Calculated properties

GaLa$_{2}$N$_{3}$ (space group C2/c), La$_{Ga}$ / r²SCAN with HSE06 band edges / unpaired-spin count for q = +2 0.00 / unpaired-spin count for q = +1 1 / unpaired-spin count for q = 0 0.00 / unpaired-spin count for q = -2 0.00
K$_{3}$P$_{6}$N$_{11}$ (space group P4$_{1}$32), Si$_{N}$, 12d site (0.12, 0.2, 0.45) / r²SCAN with HSE06 band edges / unpaired-spin count for q = +2 1 / unpaired-spin count for q = +1 0.00 / unpaired-spin count for q = 0 1 / unpaired-spin count for q = -1 0.00
enstatite (MgSiO$_{3}$), N$_{O}$, Wyckoff site 8c, atomic coordinates 0.17, 0.2, 0.72 / r²SCAN with HSE06 band edges (remark: further charges may be stable) / unpaired-spin count for q = 0 1 / unpaired-spin count for q = -1 0.00
HP2-SiS$_{2}$ (space group P2$_{1}$/c), V$_{S}$, 4e (0.41, 0.14, 0.58) / r²SCAN with HSE06 band edges / unpaired-spin count for q = +2 0.00 / unpaired-spin count for q = 0 0.00 / unpaired-spin count for q = -1 1 / unpaired-spin count for q = -2 0.00
C$_{4}$H$_{4}$BrN$_{2}$NaO$_{3}$ (space group C2/c), V$_{C}$, crystallographic site 8f, atomic coordinates (0.21, 0.05, 0.67) / r²SCAN+rVV10 with HSE06 band edges / unpaired-spin count for q = +2 0.00 / unpaired-spin count for q = 0 0.00 / unpaired-spin count for q = -1 1
Zn3InGaO6 (space group R3m), Zn vacancy, site 3a at 0 0 0.12 / r²SCAN with HSE06 band edges (remark: further charges may be stable) / unpaired-spin count for q = +3 1 / unpaired-spin count for q = 0 2 / unpaired-spin count for q = -1 1 / unpaired-spin count for q = -2 0.00
AlGaO$_{3}$ (space group R32), V$_{Al}$ / r²SCAN with HSE06 band edges / unpaired-spin count for q = -2 1 / unpaired-spin count for q = -3 0.00
hexagonal GaS, V$_{S}$ / r²SCAN+rVV10 with HSE06 band edges / unpaired-spin count for q = 0 0.00 / unpaired-spin count for q = -1 1 / unpaired-spin count for q = -2 0.00
4M-YSeF, V$_{Se}$, 2e (0.16, 0.25, 0.99) / r²SCAN with HSE06 band edges (remark: further charges may be stable) / unpaired-spin count for q = +2 0.00 / unpaired-spin count for q = +1 1 / unpaired-spin count for q = 0 0.00
AlGaAg$_{2}$Se$_{4}$ (space group I$\bar{4}$), Mg$_{Al}$ / r²SCAN+rVV10 with HSE06 band edges (remark: further charges may be stable) / unpaired-spin count for q = 0 1 / unpaired-spin count for q = -1 0.00
ZnCdS$_{2}$ (space group Pna2$_{1}$), V$_{Zn}$ / r²SCAN with HSE06 band edges / unpaired-spin count for q = +2 0.00 / unpaired-spin count for q = 0 0.00 / unpaired-spin count for q = -1 1 / unpaired-spin count for q = -2 0.00
Sr$_{7}$HfB$_{6}$O$_{18}$ (space group R$\bar{3}$), La$_{Sr}$, 3a (0, 0, 0) / r²SCAN with HSE06 band edges (remark: further charges may be stable) / unpaired-spin count for q = +1 0.00 / unpaired-spin count for q = 0 1
Sr2ZnN2 (space group I4/mmm), Eu on Sr's site / r²SCAN with HSE06 band edges (remark: further charges may be stable) / unpaired-spin count for q = +1 6 / unpaired-spin count for q = 0 7
TiGa$_{4}$O$_{8}$ (space group C2/m), Cl$_{O}$, 4i position, fractional coordinates 0.44, 0, 0.08 / r²SCAN with HSE06 band edges (remark: further charges may be stable) / unpaired-spin count for q = +1 0.00 / unpaired-spin count for q = 0 1
wurtz-stannite ZnAg$_{2}$SiS$_{4}$, V$_{Zn}$ / r²SCAN with HSE06 band edges / unpaired-spin count for q = 0 0.00 / unpaired-spin count for q = -1 1 / unpaired-spin count for q = -2 0.00
TiSiO$_{4}$ (space group F$\bar{4}$3m), Si$_{i}$ / r²SCAN with HSE06 band edges (remark: further charges may be stable) / unpaired-spin count for q = +2 0.00 / unpaired-spin count for q = +1 1 / unpaired-spin count for q = 0 0.00
BeMgSi$_{2}$P$_{4}$ (space group I$\bar{4}$), Si$_{Be}$ / r²SCAN with HSE06 band edges (remark: further charges may be stable) / unpaired-spin count for q = +2 0.00 / unpaired-spin count for q = +1 1 / unpaired-spin count for q = 0 0.00
V$_{2}$Te$_{2}$O$_{9}$ (space group P2$_{1}$/c), Cl$_{O}$, 4e (0.19, 0.64, 0.95) / r²SCAN with HSE06 band edges / unpaired-spin count for q = +1 0.00 / unpaired-spin count for q = 0 1
Sn$_{2}$PtRuTa$_{2}$ (space group I$\bar{4}$2d), V$_{Ru}$ / r²SCAN with HSE06 band edges (remark: further charges may be stable) / unpaired-spin count for q = +2 0.00 / unpaired-spin count for q = +1 1
V$_{2}$Nb$_{2}$SrO$_{11}$ (space group Cm), v$_{O}$, 4b site (0.47, 0.26, 0.74) / r²SCAN with HSE06 band edges (remark: further charges may be stable; By its imaginary polar vibration the perfect crystal would distort at 0 K, and these numbers are for the undistorted form) / unpaired-spin count for q = +2 0.00 / unpaired-spin count for q = +1 1
NbAlBa$_{2}$O$_{6}$ (space group Fm$\bar{3}$m), K$_{Ba}$ / r²SCAN with HSE06 band edges / unpaired-spin count for q = +1 0.00 / unpaired-spin count for q = 0 1 / unpaired-spin count for q = -1 0.00
Al4GeO8 (space group C2/m), Cr on Al's site, site 4i at 0.46 0 0.29 / r²SCAN with HSE06 band edges / unpaired-spin count for q = +3 0.00 / unpaired-spin count for q = +2 1 / unpaired-spin count for q = +1 2 / unpaired-spin count for q = 0 3 / unpaired-spin count for q = -1 4
TiHfBa$_{2}$O$_{6}$ (space group P4mm), Ti$_{Hf}$ / r²SCAN with HSE06 band edges / unpaired-spin count for q = +1 1 / unpaired-spin count for q = 0 0.00 / unpaired-spin count for q = -1 1
SrZr$_{4}$P$_{6}$O$_{24}$ (space group R$\bar{3}$), Nb$_{Zr}$, Wyckoff site 6c, atomic coordinates 0, 0, 0.36 / r²SCAN with HSE06 band edges / unpaired-spin count for q = +1 0.00 / unpaired-spin count for q = 0 1 / unpaired-spin count for q = -1 2 / unpaired-spin count for q = -2 3